{"formula": "non-crystalline In-Zn oxide of metal composition In:Zn = 5:1", "case": "O atom (bonded to 3 In and 1 Zn; 2.98 Å from the defect) at an O vacancy with one H 2.8 Å away (charge -1; as H on metal; the missing O was bonded to 2 In and 1 Zn; the metals nearest to the vacant site are In at 1.8 Å, Zn at 1.9 Å, In at 2.5 Å, Zn at 2.7 Å and In at 3.6 Å)", "xc": "LAK on r2SCAN geometries", "remark": "such values missed their lab check; a learned potential made the glass; it may ionize in a larger cell; metals trap two of the electrons, and in HSE06 such forms are almost never as stable as charge +1", "¹⁷O quadrupolar coupling constant C_Q [MHz]": 3.46}
{"formula": "non-crystalline In-Zn oxide of metal composition In:Zn = 1:1", "case": "O atom (bonded to 3 In and 1 Zn; 2.43 Å from the defect) at an O vacancy with one H 4.6 Å away (charge -1; as H on metal; the missing O was bonded to 3 In and 1 Zn; the metals nearest to the vacant site are In at 1.7 Å, In at 2.3 Å, In at 2.5 Å, In at 2.5 Å and Zn at 3.5 Å)", "xc": "LAK on r2SCAN geometries", "remark": "such values missed their lab check; a learned potential made the glass; it may ionize in a larger cell; metals trap two of the electrons, and in HSE06 such forms are almost never as stable as charge +1", "¹⁷O quadrupolar coupling constant C_Q [MHz]": -1.32}
{"formula": "non-crystalline In-Ga oxide of metal composition In:Ga = 1:5", "case": "O atom (bonded to 2 In and 1 Ga; 3.15 Å from the defect) at an O vacancy (charge 0; the missing O was bonded to 3 Ga; nearest metals Ga at 1.5 Å, Ga at 1.8 Å, Ga at 2.4 Å, Ga at 2.9 Å and In at 3.6 Å)", "xc": "r²SCAN", "remark": "such values missed their lab check; a learned potential made the glass", "¹⁷O quadrupolar coupling constant C_Q [MHz]": 4.52, "electric field gradient asymmetry parameter": 0.65}
{"formula": "amorphous In-Ga-Zn oxide (In:Ga:Zn = 2:3:1)", "case": "O atom (bonded to 2 In and 2 Zn at 1.94 to 2.35 Å), defect-free, quenched sample 4", "xc": "r2SCAN with semicore states", "remark": "such values missed their lab check; a learned potential made the glass", "¹⁷O quadrupolar coupling constant C_Q [MHz]": -3.15}